Calculated properties

formula & space group & theory & remark & magnetic moment per atom [μ_B/atom] \\
\hline
LiGeN2 & Pna21, #33 & r²SCAN & - & 0.25 \\
Co2TeO6 & P21212, #18 & r²SCAN & - & 0.00 \\
AgPtF6 & P-1, #2 & r²SCAN & - & 0.00 \\
BaReIr5P2 & P4/mmm, #123 & r²SCAN & - & 0.00 \\
PbYCl5 & Pna21, #33 & r²SCAN+rVV10 & - & 0.00 \\
SrRh3B & Pm-3m, #221 & PBE & - & 0.00 \\
Li10Co5I24 & P-1, #2 & r²SCAN+rVV10 & the magnetic order is undecided & 0.08 \\
TiAuSn & F-43m, #216 & r²SCAN & - & 0.33 \\
Rb2Li2SiO4 & P-1 & r²SCAN & - & 0.00 \\
Bi2Te & P-3m1 & PBE & - & 0.00 \\
Rb3BAs2 & C2/c & PBE & - & 0.00 \\
Sr2Rh9B6 & P6/mmm, #191 & r²SCAN & - & 0.00 \\
BeIn2S4 & Fd-3m & PBE & - & 0.00 \\
La4Cu2O4S3 & I4/mmm & r²SCAN+rVV10 & - & 0.00 \\
Co2O3 & C2/m, #12 & r²SCAN+rVV10 & - & 0.00 \\
LiV2Cl6 & Pnn2, #34 & r²SCAN & - & 0.56 \\
mu-W6Co7 & - & r²SCAN & - & 0.46 \\
Ar4CsKTe & P-6m2, #187 & r²SCAN & - & 0.00 \\
A-site-ordered perovskite YCu3Co4O12 & - & r²SCAN & - & 0.00 \\
Sc2Zr6In & P-6m2 & r²SCAN & - & 0.00 \\
Mn2IBrCl2 & R3m, #160 & r²SCAN+rVV10 & - & 0.00 \\
CuScSe2 & P3m1, #156 & HSEsol & - & 0.00 \\
CoSbSe & Pmn21 & r²SCAN & - & 0.00 \\
Fe3F8 & Cmmm & r²SCAN+U & the magnetic order is undecided & 0.00 \\